Simulation summary

Crystal & Symmetry & Case & Method & Remark & Result \\
\hline
SiF(SiH$_3$)$_3$ + H$_2$O$_2$ → HF + Si(OOH)(SiH$_3$)$_3$ (in water) & - & undissociated molecules at 1 mol/L in pure water, no explicit solvent & ωB97M-V/C-PCM//B3LYP-D4 & checked against only a few measurements & Δ$_r$G(25 °C) 42.1 kJ mol⁻¹ \\
alpha-quartz SiO2 & P3221 & Ge on Si's site next to a vacancy of O, charge +1, spin 1/2, about C1 symmetry, nucleus: Si with 4 O at 1.58 to 1.81 Å, part of the defect, 4.37 Å from the atom with the most spin & PBEsol on HSE06 geometries & this charge is never the stable one; the isotropic part lacks core polarization & ²⁹Si isotropic hyperfine coupling constant -0.02 MHz; silicon-29 dipolar hyperfine coupling constant (A∥ − A$_{iso}$)/2 -0.26 MHz \\
the gas-phase reaction BH2(SMe) → BH + MeSH & - & - & ωB97M-V//PBE0-D3(BJ) & not checked against measurements & enthalpy change of the reaction at 298 K 451.1 kJ mol⁻¹; ΔG (298 K, 1 bar) 409 kJ mol⁻¹; ΔG (500 K, 1 bar) 380 kJ mol⁻¹; ΔG (700 K, 1 bar) 350 kJ mol⁻¹ \\
amorphous Al$_2$O$_3$ film between (110)-oriented tungsten electrodes & - & O atom (bonded to 1 Al at 1.83 Å and 2 W at 2.02 to 2.08 Å; 1.5 Å into the amorphous Al2O3 from the electrode's outer plane) in a stack & LAK ΔSCF on r²SCAN geometries & atoms' shifts narrowly missed their lab check; one small model of the interface; the stack has a lower, rebuilt form; the oxide's binding energies are probably too high & binding energy of the oxygen 1s core level from the Fermi energy, calibrated using one experimental line 530.53 eV \\